Zr2PdGa in P4/mmm, (110) surface, 8.5 Å film by r²SCAN => vacuum work function 3.81 eV
orthorhombic Y₃Co in Pnma, (001)-oriented surface, 12.3-Å-thick slab by BEEF-vdW => vacuum work function 3.46 eV
MnNi4Ge, (100) film, about 11 Å thick (on the ordered crystal's own axes), with Au for the outermost Ni by HSE06 (remark: doubtful) => vacuum work function 4.94 eV
ScGe3 in Cmcm, (001) surface, 7.6 Å film by PBEsol => vacuum work function 4.35 eV